Simulation summary

SevenNet-l3i5 (machine-learned potential) predicts that Ni4Co2AuIn3 (Pm) (+1.5% biaxial strain in the (001) plane, other dimensions held) has an energy relative to the unstrained cell of 5.417 meV/atom and a mean in-plane stress, positive in tension of 3.518 GPa.
PET-MAD-S 1.6 (machine-learned potential) gives KTlAu2I4 (I222) (-3.6% biaxial strain in the (010) plane) an energy relative to the unstrained cell of 5.497 meV/atom and a mean in-plane stress, positive in tension of -0.660 GPa.